DFT results

- WRu3 (P63/mmc): DFT (r2SCAN) shear modulus 173 GPa, Young's modulus 443 GPa
- Fe11Ga13O32 (P-1): r2SCAN+U shear modulus 78 GPa, Young's modulus 207 GPa
- MgPSe₂S (C2/m, No. 12): r2SCAN+rVV10 shear modulus 18 GPa, Young's modulus 44 GPa
- TcHf₂Si₂ (P4/mbm, No. 127): DFT (r2SCAN) shear modulus 110 GPa, Young's modulus 274 GPa
- Lu₂Ba₃O₆ (I4/mmm, No. 139): DFT (r2SCAN) shear modulus 42 GPa, Young's modulus 111 GPa
- La2CoO4 (P42/ncm): DFT (r2SCAN) shear modulus 35 GPa, Young's modulus 97 GPa
- ZrSc₄N₄ (R3̄m, No. 166): DFT (r2SCAN) shear modulus 93 GPa, Young's modulus 235 GPa
- RhHo₆Sb₂ (P6̄2m, No. 189): r2SCAN+rVV10 shear modulus 38 GPa, Young's modulus 96 GPa
- TiGaNaO₄ (Pmmn, No. 59): r2SCAN+U shear modulus 37 GPa, Young's modulus 97 GPa
- GaHfNi₂ (Fm3̄m, No. 225): DFT (r2SCAN) shear modulus 40 GPa, Young's modulus 112 GPa
- BiCoO(AsO4) (P-1): r2SCAN+rVV10 shear modulus 34 GPa, Young's modulus 88 GPa
- Nb15MoB16 (Cmm2): DFT (r2SCAN) shear modulus 209 GPa, Young's modulus 501 GPa
- MnPtSb (F-43m): DFT (r2SCAN) shear modulus 35 GPa, Young's modulus 96 GPa
- Y₂Te₂S (Fddd, No. 70): r2SCAN+rVV10 shear modulus 26 GPa, Young's modulus 64 GPa
- Zr3In (Pm-3m): DFT (r2SCAN) shear modulus 55 GPa, Young's modulus 140 GPa
- aluminum sulfide (Cc, No. 9): DFT (r2SCAN) shear modulus 27 GPa, Young's modulus 65 GPa